Simulation summary

crystal & case & method & remark & result \\
\hline
an antiparallel bilayer of SnSe2 midway between AbC AcB and AbC BaC stacking & at -4% biaxial strain, sites lettered from the bottom, anions in capitals & rev-vdW-DF2 & not checked against measurements; sensitive to the choice of valence shells & ΔE vs. AbC AcB stacking 18.31 meV per unit cell; vertical separation between the closest atomic planes of neighboring layers 3.163 Å \\
antiparallel-stacked bilayer PtSe2 (AbC CbA) & under -4% biaxial strain, stacking listed bottom to top, anions in uppercase & HSE06-D3(BJ) on r²SCAN+rVV10 geometries & not checked against measurements; sensitive to the layer spacing, which this method didn't relax & ΔE vs. AbC AcB stacking 164.33 meV per unit cell \\
an antiparallel bilayer of SnS2 in AbC CbA stacking & sites lettered from the bottom, anions in capitals & rev-vdW-DF2 & not checked against measurements; sensitive to the choice of valence shells & ΔE vs. AbC AcB stacking 82.33 meV per unit cell; vertical separation between the closest atomic planes of neighboring layers 3.705 Å \\
antiparallel-stacked bilayer ZrSe2 (AbC CbA) & under -4% biaxial strain, stacking listed bottom to top, anions in uppercase & rev-vdW-DF2 & not checked against measurements; rough, as the gap is nearly or fully closed; sensitive to the choice of valence shells & ΔE vs. AbC AcB stacking 66.06 meV per unit cell; vertical separation between the closest atomic planes of neighboring layers 3.518 Å \\
180°-twisted HfSe2 bilayer shifted halfway from AbC AcB to AbC BaC stacking & under +4% biaxial strain, stacking listed bottom to top, anions in uppercase & optB86b-vdW & not checked against measurements; sensitive to the choice of valence shells & ΔE vs. AbC AcB stacking 14.13 meV per unit cell; vertical separation between the closest atomic planes of neighboring layers 3.216 Å \\